Calculated properties

copper at the Σ5 (210)[001] symmetric tilt grain boundary in bcc tungsten (solute concentration at the boundary of 1 atom/0.90 nm²) was studied in r2SCAN (remark: this method missed its lab check), where its energy change on moving the solute from a substitutional site in bulk W to the most stable segregation site equals -1.68 eV. The etch step *AlBr + *O + HBr(g) → *AlBr-Br + *O-H (HBr splitting its H-Br bond; once the site has reacted with 1 HBr) on Al2O3(0001) (α phase, clean surface) (cell area 1.37 nm²) was studied in RPBE//r2SCAN+rVV10 (remark: not checked against measurements), where its adsorption energy ΔE_ads of the unreacted species (more negative = more strongly bound) equals -0.49 eV. Within PBE0-D3(BJ)//ωB97X-D3(BJ), the gas-phase dissociative ionization e⁻ + MoCl5(hmds) → MoCl5 + hmds⁺ (rearranged) + 2 e⁻ (hmds: bis(trimethylsilyl)amido) (remark: not checked against measurements) is found to have a thermochemical onset at 0 K of 7.01 eV. Within HSE06, an O vacancy with added NH near the interface of amorphous Al2O3 on amorphous InGaZnO4 (1.5 Å into the amorphous InGaZnO4 from interface 1) (remark: one site in one model; the glass itself may hold the carrier; the passivant doesn't stay bonded at the defect; includes a wider rearrangement of the stack; an unsure charge correction; this method missed its lab check) is found to have a (+5/+2) charge transition level above the VBM of amorphous InGaZnO4 of 1.75 eV.